Simulation summary

compound, space group, system, theory, remark, result, measured
HfTiAu2, P4mm, -0.75% biaxial strain in the (001) plane, PET-MAD-S 1.6 (machine-learned potential), -, "energy relative to the unstrained cell 1.064 meV/atom; mean in-plane stress, positive in tension -1.248 GPa", -
ScPtZn, "I4mm, #107", -, rev-vdW-DF2, -, density of states within about 0.2 eV of the Fermi level 0.377 states/eV per atom; mean Fermi velocity 4.734 10⁵ m/s, -
AlPSiSe, "P3m1, #156", at the lattice parameters of AlAsSiSe, PBEsol+D3(BJ), -, calculated band gap 0.34 eV, -
RbO3 (rubidium ozonide), "P2_1, #4", -, HSE06, doubtful: it relaxed to a cell whose proportions differ from the given one's by over 8%, lowest optical phonon at the zone centre (negative if imaginary) -424.1 cm⁻¹, -
Cu3VS3Se, "R3m, #160", uniaxial [11-20] strain of -0.75%, r2SCAN, without LO-TO splitting, highest zone-center phonon 446 cm⁻¹, -
Cs2Pb2Br3Cl3, "Cm, #8", -, LDA, doubtful: it relaxed to a cell whose proportions differ from the given one's by over 8%, electron effective mass 0.65 electron masses, -
NaLi3TiS4, "P-43m, #215", -, PBEsol, -, formation energy -1.32 eV per atom, -
YNiCdSi2, "I-4m2, #119", at the lattice parameters of YNiZnSi2, PBEsol, -, density of states within about 0.2 eV of the Fermi level 0.222 states/eV per atom, -
In2AlSb3, Cm, -, PBEsol, -, volume 25.4 Å³ per atom, -
Mn2CoAl, "F-43m, #216", (110)-plane biaxial strain: +3%, PBEsol, doubtful, volume 11.8 Å³ per atom, -
Pb3ZnS4, P4/mmm, -, PET-OMat-S (machine-learned potential), -, elastic constant C44 11.72 GPa; Poisson's ratio (Hill average) 0.289; longitudinal speed of sound in a polycrystal 3.313 km/s; transverse speed of sound in a polycrystal 1.805 km/s; elastic Debye temperature 204.5 K, -
B1 aluminum nitride, -, P = 15 GPa, r2SCANh, -, calculated band gap 6.64 eV, "AlN (phase not stated) at ambient pressure: band gap = 6.2 eV (extrapolated to 0 K, Varshni fit)"